First-principles data

Cs3Ho3US8 in R-3m, no. 166 by r²SCAN+rVV10 → E(VB) − E(VB−1) in the spin channel of the valence-band maximum 0.06 eV
Eu5SiO4Cl6 in C2/c, no. 15 by r²SCAN → E(VB) − E(VB−1) in the spin channel of the valence-band maximum 0.00 eV
K2BrCl8 in P-1, no. 2 by r²SCAN+rVV10 → E(VB) − E(VB−1) in the spin channel of the valence-band maximum 0.01 eV
AgAuF3 in Pmmn, no. 59 by r²SCAN → E(VB) − E(VB−1) in the spin channel of the valence-band maximum 0.00 eV
PuZn3As3 in R-3, no. 148 by r²SCAN → E(VB) − E(VB−1) in the spin channel of the valence-band maximum 0.49 eV
Ba4Fe2S4I5 in I4/m by r²SCAN+rVV10 → E(VB) − E(VB−1) in the spin channel of the valence-band maximum 0.08 eV
K2Cu2Cl7 in P-1, no. 2 by r²SCAN+rVV10 → E(VB) − E(VB−1) in the spin channel of the valence-band maximum 0.01 eV
Y3CmS6 in P21/m by r²SCAN → E(VB) − E(VB−1) in the spin channel of the valence-band maximum 0.35 eV
AgCrTiS4 in I212121, no. 24 by r²SCAN → E(VB) − E(VB−1) in the spin channel of the valence-band maximum 0.09 eV
La2Cu2O5 in P-1 by r²SCAN → E(VB) − E(VB−1) in the spin channel of the valence-band maximum 0.03 eV
Ba2CmO4 in Pbam, no. 55 by r²SCAN → E(VB) − E(VB−1) in the spin channel of the valence-band maximum 0.00 eV
TlMnAuCl6 in C2, no. 5 by r²SCAN+U+rVV10 → E(VB) − E(VB−1) in the spin channel of the valence-band maximum 0.08 eV
Tl3Sc3USe8 in R-3m, no. 166 by r²SCAN+rVV10 → E(VB) − E(VB−1) in the spin channel of the valence-band maximum 0.03 eV
UNbO5 in P2221 by r²SCAN+U → E(VB) − E(VB−1) in the spin channel of the valence-band maximum 0.00 eV
Li4Co5SnO12 in C2/m, no. 12 by r²SCAN+U → E(VB) − E(VB−1) in the spin channel of the valence-band maximum 0.01 eV
TlCeGeS4 in P-1, no. 2 by r²SCAN+rVV10 → E(VB) − E(VB−1) in the spin channel of the valence-band maximum 0.01 eV, ΔE to VB top of opposite spin 1.36 eV